First-principles data

[r2SCAN meta-GGA] 4H-carborundum, Be-on-C substitution, polytype 4H, cubic (k) C lattice site, charge state q = -2: distance from Be to Si (the 4 nearest Si) = 1.94 Å, stretching force constant between Be and Si (the 4 nearest Si) = 14.3 eV/Å²